First-principles data

formula, space group, system, method, remark, enthalpy of formation [eV atom⁻¹]
Au5Pt, P-62m, -, PET-OMat-S (machine-learned potential), -, 0.01
rhombohedral Al₃Rh₄Sc, "R3̄m, No. 166", -, MACE-MPA-0 (machine-learned potential), -, -1.10
orthorhombic Cr₃WNb₄N₄, "Amm2, No. 38", -, mBEEF, doubtful: it includes the strain energy of another functional's geometry, -0.73
tetragonal Al₄Ni₃Ru, "P4/mmm, No. 123", -, r²SCAN, -, -0.72
orthorhombic Cu₂Mg₃O₅, "Immm, No. 71", -, SevenNet-l3i5 (machine-learned potential), -, -1.59
cubic NiSr₃O₄, "Pm3̄m, No. 221", -, HSE, not the ground state, -2.19
Cd2Pb2S2SeTe, Amm2, -, PET-OMat-S (machine-learned potential), -, -0.45
hexagonal RuMoSi, "P6̄m2, No. 187", -, GGA-PBEsol, -, -0.39
Nb2SiC, P63/mmc, -, rSCAN, doubtful: it includes the strain energy of another functional's geometry, -0.67
tetragonal BiTi₂Sc₂Sb, "I4mm, No. 107", -, HSE, doubtful: it includes the strain energy of another functional's geometry, -0.64
rhombohedral In₂PAs, "R3̄m, No. 166", -, GGA-PBEsol, -, -0.07
orthorhombic Pt₂Rh₃Co₃, "Pmm2, No. 25", -, MACE-MPA-0 (machine-learned potential), -, 0.00
TiLi, P4/nmm, -, OFR2, -, 0.12
LuNiPd3In, R3m, -, GGA-PBEsol, -, -0.59
AgZn5, P4/mmm, -, PET-OMAD-S (machine-learned potential), -, -0.02
tetragonal Sn₂InNi₄Sb, "I4/mmm, No. 139", -, GGA-PBEsol, -, 0.08
IrPtCu2Al2, Fmm2, -, BLYP, doubtful: it includes the strain energy of another functional's geometry, -0.21
CaAuAl4Ge2, R-3m, -, GGA-PBEsol, -, -0.43
tetragonal SnZnAu₂S₄, "P4̄2c, No. 112", -, WC, doubtful: it includes the strain energy of another functional's geometry, -0.22
tetragonal WTa₂Ge₂, "P4/mbm, No. 127", -, PET-OMat-S (machine-learned potential), -, -0.07
monoclinic RuLi₂O₃, "C2/m, No. 12", "C2-ordered, unlike-pair fraction 50%", GGA-PBEsol, -, -1.62
trigonal ZnCd₅STe₅, "P3m1, No. 156", -, r²SCAN+SOC, -, -0.57
orthorhombic In₄Ni₂LuY, "Amm2, No. 38", -, GGA-PBEsol, -, -0.48
triclinic Li₄Rb₃KTe₄, "P1̄, No. 2", -, r²SCAN, -, -1.26
tetragonal SnRb₂BrI₃, "I4mm, No. 107", -, HSE, -, -1.26
trigonal SnPdV₆, "P3, No. 143", -, r²SCAN, -, -0.10
rhombohedral SnCdK₂Cl₆, "R3, No. 146", -, HSE, -, -1.49
rhombohedral BiZr₂As, "R3̄m, No. 166", -, PET-MAD-S 1.6 (machine-learned potential), -, -0.88
monoclinic TiHfS₃Se, "Pm, No. 6", -, r²SCAN+rVV10, doubtful: it includes the strain energy of another functional's geometry, -1.64
tetragonal GaCs₃F₆, "I4/mmm, No. 139", -, LDA, -, -2.94
rhombohedral Cr₃Nb₃Ge₂, "R32, No. 155", -, r²SCAN, doubtful: it includes the strain energy of another functional's geometry, -0.07
hexagonal AlV₂TiC₂, "P6₃/mmc, No. 194", -, MACE-MPA-0 (machine-learned potential), -, -0.70